DFT results

DFT-PBEsol gives a neutral Co-on-Ti antisite (site 2 of 2) in Ti2Mn2Co2GaAl (P-4m2) (32-atom cell) a N(E) within ~0.4 eV of EF of 1.013 states/eV per atom, a spin polarization near EF of -46.71 %, a total spin moment ms of the cell of 6.834 μB and a largest local magnetic moment (spin contribution) of 1.136 μB.
DFT-r2SCAN predicts that a neutral Fe-on-Ga antisite in FeCoNiGa (I-4m2) (32-atom cell) has a N(E) within ~0.4 eV of EF of 0.524 states/eV per atom, a spin polarization near EF of -33.99 %, a total spin moment ms of the cell of 39.03 μB and a largest local magnetic moment (spin contribution) of 2.927 μB.